DFT results

compound, case, theory, "refractive index at 589 nm, if that lies below the direct gap, on HSE06's bands", "birefringence at 589 nm, if that lies below the direct gap, on HSE06's bands"
rhombohedral perovskite lanthanum gallate, wavelength: 589, "HSE06 with independent particles, at 589 nm", 2.06, 0.042